{"compound": "Si(100)-(2×1) with one OH and one H on each dimer, all OH on the same side of the dimer row", "system": "etch step (*Si)2(*SiH)Si(OH) + HCl(g) → (*Si)2SiCl(OH) + *SiH2 (HCl breaking the Si-Si dimer bond), 1.18 nm² cell", "method": "HSE06-D3(BJ)//r2SCAN+rVV10", "remark": "r2SCAN+rVV10 missed its lab check on barriers", "intrinsic activation energy (relative to the adsorbed reactant) [eV]": 1.14, "transition-state energy relative to the separated reactants [eV]": 0.62, "reverse activation barrier, Ea,rev [eV]": 1.54}